Simulation summary

According to ωB97M-V/SMD//B3LYP-D4 with no outer waters, CeF5(OH)³⁻ (aq) (octahedral, S = 1/2) has a lowest Ce–F WBI of 0.51, a maximum Ce–F Wiberg bond index of 0.52 and a bond order between cerium and coordinated OH⁻ from Wiberg analysis of 0.56.